Calculated properties

Crystal; Symmetry; Case; Functional; Result
rock-salt indium(II) selenide; Fm-3m; -; PBEsol+SOC; "D(E) averaged from about 0.2 eV below to about 0.2 eV above E_F 0.519 states/eV per atom; ⟨v_F⟩ 8.162 10⁵ m/s"
HgSbSe2; R-3m; -; GGA-PBE; "D(E) averaged from about 0.2 eV below to about 0.2 eV above E_F 0.513 states/eV per atom; ⟨v_F⟩ 6.649 10⁵ m/s"
B2 AlPd; Pm-3m; -0.8% uniaxial strain along [110]; GGA-PBEsol; "D(E) averaged from about 0.2 eV below to about 0.2 eV above E_F 0.315 states/eV per atom; strain energy E_s 0.299 meV per atom; axial stress under uniaxial loading (tensile positive) -0.985 GPa"
2H-niobium(IV) selenide; -; -1% biaxial strain in the (0001) plane; PBE+D3(BJ); "D(E) averaged from about 0.2 eV below to about 0.2 eV above E_F 0.825 states/eV per atom; strain energy E_s 2.547 meV per atom; average in-plane stress (σ_xx + σ_yy)/2 (tensile > 0) -1.827 GPa"